K2HgNpS4 (space group P2/m, #10) was studied in r2SCAN+rVV10, where its electron effective mass for density of states calculations equals 9.9 m_e, its effective density of states in the conduction band at 300 K equals 7.8e+20 cm⁻³, its CB1–CB2 separation within the CBM spin channel equals 0.01 eV, its separation between Ec↑ and Ec↓ equals 0.67 eV, its effective mass (holes) equals 0.89 m_e and its hole DOS effective mass equals 0.84 m_e. Within r²SCAN, K2AgF3 (space group Immm, #71) is found to have an electron effective mass for density of states calculations of 0.59 m_e, an effective density of states in the conduction band at 300 K of 1.1e+19 cm⁻³, an energy separation to the next conduction band of 4.13 eV, an effective mass (holes) of 2.8 m_e, a hole DOS effective mass of 9.9 m_e and a VB effective density of states at 300 K of 7.9e+20 cm⁻³. Within r2SCAN+rVV10, K6AlP3 (space group P21/m) is found to have an electron effective mass for density of states calculations of 0.29 m_e, an effective density of states in the conduction band at 300 K of 3.9e+18 cm⁻³, an energy separation to the next conduction band of 0.74 eV, an effective mass (holes) of 2.0 m_e, a hole DOS effective mass of 2.2 m_e and a VB effective density of states at 300 K of 8e+19 cm⁻³. Within r²SCAN, Na2MoO2F4 (space group P21/c, #14) is found to have an electron effective mass for density of states calculations of 27 m_e, an effective density of states in the conduction band at 300 K of 3.6e+21 cm⁻³, an energy separation to the next conduction band of 0.00 eV, an effective mass (holes) of 12 m_e, a hole DOS effective mass of 7.9 m_e and a VB effective density of states at 300 K of 5.5e+20 cm⁻³. A-site-ordered perovskite TmCu3Fe4O12 (space group Im-3, #204) was studied in r2SCAN+U, where its electron effective mass for density of states calculations equals 28 m_e, its effective density of states in the conduction band at 300 K equals 3.7e+21 cm⁻³, its CB1–CB2 separation within the CBM spin channel equals 0.00 eV, its effective mass (holes) equals 2.3 m_e, its hole DOS effective mass equals 4.3 m_e and its VB effective density of states at 300 K equals 2.2e+20 cm⁻³. Within r2SCAN+rVV10, Ra3TeSe2 (space group P-3m1, #164) is found to have an electron effective mass for density of states calculations of 1.0 m_e, an effective density of states in the conduction band at 300 K of 2.6e+19 cm⁻³, an energy separation to the next conduction band of 1.23 eV, an effective mass (holes) of 1.3 m_e, a hole DOS effective mass of 2.2 m_e and a VB effective density of states at 300 K of 8e+19 cm⁻³. Within r²SCAN, Ba2ScRuO6 (space group Fm-3m, #225) is found to have an electron effective mass for density of states calculations of 1.4 m_e, an effective density of states in the conduction band at 300 K of 4.4e+19 cm⁻³, a CB1–CB2 separation within the CBM spin channel of 0.58 eV, an effective mass (holes) of 2.6 m_e, a hole DOS effective mass of 3.3 m_e and a VB effective density of states at 300 K of 1.5e+20 cm⁻³. Within r2SCAN+U, W2(PO4)3 (space group R-3) is found to have an electron effective mass for density of states calculations of 13 m_e, an effective density of states in the conduction band at 300 K of 1.2e+21 cm⁻³, a CB1–CB2 separation within the CBM spin channel of 0.00 eV, a hole DOS effective mass of 24 m_e, a VB effective density of states at 300 K of 3e+21 cm⁻³ and an energy separation to the next valence band of the same spin of 0.00 eV. C28H30N4O14S2 (space group P-1, #2) was studied in r2SCAN+rVV10, where its electron effective mass for density of states calculations equals 11 m_e, its effective density of states in the conduction band at 300 K equals 9.5e+20 cm⁻³, its energy separation to the next conduction band equals 0.01 eV, its effective mass (holes) equals 34 m_e, its hole DOS effective mass equals 10 m_e and its VB effective density of states at 300 K equals 8.1e+20 cm⁻³. CoPdP2O7 (space group C2, #5) was studied in r2SCAN+U, where its electron effective mass for density of states calculations equals 7.5 m_e, its effective density of states in the conduction band at 300 K equals 5.1e+20 cm⁻³, its CB1–CB2 separation within the CBM spin channel equals 0.36 eV, its effective mass (holes) equals 10 m_e, its hole DOS effective mass equals 11 m_e and its VB effective density of states at 300 K equals 8.7e+20 cm⁻³. Within r2SCAN+U, KFe3(HAsO4)2(AsO4)2 (space group C2/c, #15) is found to have an electron effective mass for density of states calculations of 14 m_e, an effective density of states in the conduction band at 300 K of 1.4e+21 cm⁻³, a CB1–CB2 separation within the CBM spin channel of 0.04 eV, an effective mass (holes) of 16 m_e, a hole DOS effective mass of 8.5 m_e and a VB effective density of states at 300 K of 6.2e+20 cm⁻³. Na5I4Cl (space group I4/mmm, #139) was studied in r2SCAN+rVV10, where its electron effective mass for density of states calculations equals 0.32 m_e, its effective density of states in the conduction band at 300 K equals 4.5e+18 cm⁻³, its energy separation to the next conduction band equals 0.89 eV, its effective mass (holes) equals 2.0 m_e, its hole DOS effective mass equals 5.3 m_e and its VB effective density of states at 300 K equals 3.1e+20 cm⁻³. Within r²SCAN, Nd3FeGaS7 (space group P63, #173) is found to have an electron effective mass for density of states calculations of 6.8 m_e, an effective density of states in the conduction band at 300 K of 4.4e+20 cm⁻³, a CB1–CB2 separation within the CBM spin channel of 0.19 eV, an effective mass (holes) of 4.5 m_e, a hole DOS effective mass of 5.0 m_e and a VB effective density of states at 300 K of 2.8e+20 cm⁻³. Within r²SCAN, MgZr2F10 (space group C2/c, #15) is found to have an electron effective mass for density of states calculations of 7.8 m_e, an effective density of states in the conduction band at 300 K of 5.4e+20 cm⁻³, an energy separation to the next conduction band of 0.00 eV, an effective mass (holes) of 27 m_e, a hole DOS effective mass of 22 m_e and a VB effective density of states at 300 K of 2.7e+21 cm⁻³. CsKMnI4 (space group P21/m, #11) was studied in r2SCAN+U+rVV10, where its electron effective mass for density of states calculations equals 11 m_e, its effective density of states in the conduction band at 300 K equals 9.2e+20 cm⁻³, its CB1–CB2 separation within the CBM spin channel equals 0.00 eV, its effective mass (holes) equals 1.7 m_e, its hole DOS effective mass equals 2.7 m_e and its VB effective density of states at 300 K equals 1.1e+20 cm⁻³. RaSr2O3 (space group P-3m1, #164) was studied in r²SCAN, where its electron effective mass for density of states calculations equals 1.3 m_e, its effective density of states in the conduction band at 300 K equals 3.7e+19 cm⁻³, its energy separation to the next conduction band equals 1.97 eV, its effective mass (holes) equals 3.0 m_e, its hole DOS effective mass equals 6.9 m_e and its VB effective density of states at 300 K equals 4.5e+20 cm⁻³. FeSeCl7 (space group P1) was studied in r2SCAN+U+rVV10, where its electron effective mass for density of states calculations equals 9.0 m_e, its effective density of states in the conduction band at 300 K equals 6.7e+20 cm⁻³, its CB1–CB2 separation within the CBM spin channel equals 0.01 eV, its separation between Ec↑ and Ec↓ equals 0.02 eV, its effective mass (holes) equals 8.3 m_e and its hole DOS effective mass equals 7.2 m_e. Within r2SCAN+rVV10, K2CeBiSe4 (space group P2/m) is found to have an electron effective mass for density of states calculations of 0.67 m_e, an effective density of states in the conduction band at 300 K of 1.4e+19 cm⁻³, a CB1–CB2 separation within the CBM spin channel of 0.28 eV, a hole DOS effective mass of 27 m_e, a VB effective density of states at 300 K of 3.6e+21 cm⁻³ and an energy separation to the next valence band of the same spin of 1.47 eV. Within r2SCAN+rVV10, C11H13N3O9Zn (space group P-1, #2) is found to have an electron effective mass for density of states calculations of 6.3 m_e, an effective density of states in the conduction band at 300 K of 4e+20 cm⁻³, an energy separation to the next conduction band of 0.11 eV, a hole DOS effective mass of 17 m_e, a VB effective density of states at 300 K of 1.8e+21 cm⁻³ and an energy spacing of the two uppermost valence bands of 0.00 eV. Within r2SCAN+rVV10, InGeTe3 (space group P-31m, #162) is found to have an electron effective mass for density of states calculations of 0.49 m_e, an effective density of states in the conduction band at 300 K of 8.5e+18 cm⁻³, an energy separation to the next conduction band of 0.06 eV, an effective mass (holes) of 0.50 m_e, a hole DOS effective mass of 2.2 m_e and a VB effective density of states at 300 K of 8.1e+19 cm⁻³. Ag2VO(P2O7) (space group P21/c, #14) was studied in r2SCAN+U, where its electron effective mass for density of states calculations equals 9.8 m_e, its effective density of states in the conduction band at 300 K equals 7.7e+20 cm⁻³, its CB1–CB2 separation within the CBM spin channel equals 0.00 eV, its separation between Ec↑ and Ec↓ equals 0.04 eV, its effective mass (holes) equals 7.9 m_e and its hole DOS effective mass equals 5.0 m_e. Sr3GaRhO6 (space group R-3c, #167) was studied in r²SCAN, where its electron effective mass for density of states calculations equals 0.50 m_e, its effective density of states in the conduction band at 300 K equals 9e+18 cm⁻³, its energy separation to the next conduction band equals 0.11 eV, its effective mass (holes) equals 3.5 m_e, its hole DOS effective mass equals 8.1 m_e and its VB effective density of states at 300 K equals 5.8e+20 cm⁻³. Within r2SCAN+rVV10, RbNa2TlI4 (space group P2/m, #10) is found to have an electron effective mass for density of states calculations of 1.1 m_e, an effective density of states in the conduction band at 300 K of 2.9e+19 cm⁻³, an energy separation to the next conduction band of 0.43 eV, an effective mass (holes) of 1.3 m_e, a hole DOS effective mass of 2.9 m_e and a VB effective density of states at 300 K of 1.3e+20 cm⁻³. Within r2SCAN+rVV10, MgInBr3 (space group Pnma, #62) is found to have an electron effective mass for density of states calculations of 1.4 m_e, an effective density of states in the conduction band at 300 K of 4.3e+19 cm⁻³, an energy separation to the next conduction band of 0.00 eV, an effective mass (holes) of 1.1 m_e, a hole DOS effective mass of 1.9 m_e and a VB effective density of states at 300 K of 6.8e+19 cm⁻³. RbGdZnTe3 (space group Cmcm, #63) was studied in r2SCAN+rVV10, where its electron effective mass for density of states calculations equals 2.9 m_e, its effective density of states in the conduction band at 300 K equals 1.2e+20 cm⁻³, its CB1–CB2 separation within the CBM spin channel equals 0.00 eV, its effective mass (holes) equals 0.51 m_e, its hole DOS effective mass equals 0.84 m_e and its VB effective density of states at 300 K equals 1.9e+19 cm⁻³. Within r2SCAN+rVV10, La12Mn3Al4Se28 (space group P1) is found to have an electron effective mass for density of states calculations of 3.9 m_e, an effective density of states in the conduction band at 300 K of 1.9e+20 cm⁻³, a CB1–CB2 separation within the CBM spin channel of 0.02 eV, a separation between Ec↑ and Ec↓ of 1.34 eV, an effective mass (holes) of 3.4 m_e and a hole DOS effective mass of 2.6 m_e. Within r2SCAN+rVV10, Ba5TeSe4 (space group Immm, #71) is found to have an electron effective mass for density of states calculations of 0.98 m_e, an effective density of states in the conduction band at 300 K of 2.4e+19 cm⁻³, an energy separation to the next conduction band of 0.06 eV, an effective mass (holes) of 0.83 m_e, a hole DOS effective mass of 1.4 m_e and a VB effective density of states at 300 K of 4.3e+19 cm⁻³. CuSb2F12 (space group P-1) was studied in r2SCAN+rVV10, where its electron effective mass for density of states calculations equals 22 m_e, its effective density of states in the conduction band at 300 K equals 2.5e+21 cm⁻³, its CB1–CB2 separation within the CBM spin channel equals 2.16 eV, its effective mass (holes) equals 18 m_e, its in-plane mh* equals 12 m_e and its hole DOS effective mass equals 14 m_e. NaMo3O4(PO4)3 (space group P-1, #2) was studied in r2SCAN+U, where its electron effective mass for density of states calculations equals 8.4 m_e, its effective density of states in the conduction band at 300 K equals 6.1e+20 cm⁻³, its CB1–CB2 separation within the CBM spin channel equals 0.00 eV, its separation between Ec↑ and Ec↓ equals 0.02 eV, its effective mass (holes) equals 6.0 m_e and its hole DOS effective mass equals 4.7 m_e. Within r2SCAN+rVV10, VSbSe3 (space group Pnma) is found to have an electron effective mass for density of states calculations of 1.3 m_e, an effective density of states in the conduction band at 300 K of 3.6e+19 cm⁻³, a CB1–CB2 separation within the CBM spin channel of 0.00 eV, a separation between Ec↑ and Ec↓ of 0.34 eV, an effective mass (holes) of 1.0 m_e and a hole DOS effective mass of 0.62 m_e. CaAc2CoO6 (space group P21/c, #14) was studied in r2SCAN+U, where its electron effective mass for density of states calculations equals 11 m_e, its effective density of states in the conduction band at 300 K equals 8.6e+20 cm⁻³, its CB1–CB2 separation within the CBM spin channel equals 0.00 eV, its effective mass (holes) equals 6.0 m_e, its hole DOS effective mass equals 8.8 m_e and its VB effective density of states at 300 K equals 6.5e+20 cm⁻³. Sr6ZrO8 (space group Fm-3m, #225) was studied in r²SCAN, where its electron effective mass for density of states calculations equals 0.69 m_e, its effective density of states in the conduction band at 300 K equals 1.4e+19 cm⁻³, its energy separation to the next conduction band equals 0.02 eV, its effective mass (holes) equals 2.2 m_e, its hole DOS effective mass equals 11 m_e and its VB effective density of states at 300 K equals 9.1e+20 cm⁻³.